{"compound": "AuCl2", "space_group": "P-1", "method": "rev-vdW-DF2", "total magnetic moment per atom [μB/atom]": 0.00}
{"compound": "CaAg10P2", "space_group": "No. 139", "method": "r2SCAN", "total magnetic moment per atom [μB/atom]": 0.00}
{"compound": "IrB", "space_group": "P-6m2", "method": "r2SCAN", "total magnetic moment per atom [μB/atom]": 0.00}
{"compound": "Au2ZrAl", "space_group": "No. 225", "method": "r2SCAN", "total magnetic moment per atom [μB/atom]": 0.00}
{"compound": "wulfenite (PbMoO4)", "method": "r2SCAN", "total magnetic moment per atom [μB/atom]": 0.00}
{"compound": "NaNdTiO4", "space_group": "No. 129", "method": "r2SCAN", "remark": "4f moments left out", "total magnetic moment per atom [μB/atom]": 0.00}
{"compound": "Sn3O2(OH)2", "space_group": "P-421c", "method": "r²SCAN+rVV10", "total magnetic moment per atom [μB/atom]": 0.00}
{"compound": "NiPdH2", "space_group": "No. 166", "method": "r2SCAN", "total magnetic moment per atom [μB/atom]": 0.00}
{"compound": "Sn4Se3Cl2", "space_group": "No. 164", "method": "r²SCAN+rVV10", "total magnetic moment per atom [μB/atom]": 0.00}
{"compound": "orthorhombic Pb3O4", "space_group": "Pbam", "method": "r²SCAN+rVV10", "total magnetic moment per atom [μB/atom]": 0.00}
{"compound": "GeBr2", "space_group": "No. 147", "method": "r²SCAN+rVV10", "total magnetic moment per atom [μB/atom]": 0.00}
{"compound": "Sr2CoNbO6", "space_group": "Fm-3m", "method": "r²SCAN+U", "total magnetic moment per atom [μB/atom]": 0.00}
{"compound": "LiRaCl3", "space_group": "P4/mbm", "method": "HSE06", "total magnetic moment per atom [μB/atom]": 0.00}
{"compound": "In3Pb", "space_group": "No. 221", "method": "r2SCAN", "total magnetic moment per atom [μB/atom]": 0.00}
{"compound": "AcTc2Ru2Ge2", "space_group": "No. 65", "method": "r2SCAN", "total magnetic moment per atom [μB/atom]": 0.00}
{"compound": "NaTlCl4", "space_group": "No. 125", "method": "r2SCAN", "total magnetic moment per atom [μB/atom]": 0.00}
{"compound": "Zn3SeS2", "space_group": "No. 36", "method": "HSE06", "total magnetic moment per atom [μB/atom]": 0.00}
{"compound": "Li2Se", "space_group": "Pnma", "method": "r2SCAN", "total magnetic moment per atom [μB/atom]": 0.00}
{"compound": "ZnPd2AuO6", "space_group": "Cmmm", "method": "r2SCAN", "total magnetic moment per atom [μB/atom]": 0.00}
{"compound": "BPS4", "space_group": "I222", "method": "HSE06+D3", "total magnetic moment per atom [μB/atom]": 0.00}
{"compound": "Ruddlesden-Popper Ba2PbO4", "space_group": "I4/mmm", "method": "r2SCAN", "total magnetic moment per atom [μB/atom]": 0.00}
{"compound": "ThH2Br2", "space_group": "No. 115", "method": "optB86b-vdW", "total magnetic moment per atom [μB/atom]": 0.00}
{"compound": "CsBiMo2O8", "space_group": "No. 49", "method": "r2SCAN", "total magnetic moment per atom [μB/atom]": 0.00}
{"compound": "Rh2S3", "space_group": "No. 11", "method": "r2SCAN", "total magnetic moment per atom [μB/atom]": 0.00}
{"compound": "Ag2HgSiTe4", "space_group": "No. 111", "method": "r²SCAN+rVV10", "total magnetic moment per atom [μB/atom]": 0.00}
{"compound": "K2Pb2Ge2O7", "space_group": "No. 147", "method": "HSE06", "total magnetic moment per atom [μB/atom]": 0.00}
{"compound": "KIO2F2", "space_group": "No. 29", "method": "r²SCAN+rVV10", "total magnetic moment per atom [μB/atom]": 0.00}
{"compound": "NaBO2", "space_group": "No. 176", "method": "r2SCAN", "total magnetic moment per atom [μB/atom]": 0.00}
{"compound": "TaO2(CNO)", "space_group": "No. 5", "method": "r²SCAN+rVV10", "total magnetic moment per atom [μB/atom]": 0.00}
{"compound": "Cs2ZnInCl5", "space_group": "I4/mcm", "method": "r²SCAN+rVV10", "total magnetic moment per atom [μB/atom]": 0.00}
{"compound": "Hf2NbIn", "space_group": "No. 225", "method": "r²SCAN+rVV10", "total magnetic moment per atom [μB/atom]": 0.00}
{"compound": "LiTlSe", "space_group": "No. 129", "method": "r2SCAN", "total magnetic moment per atom [μB/atom]": 0.00}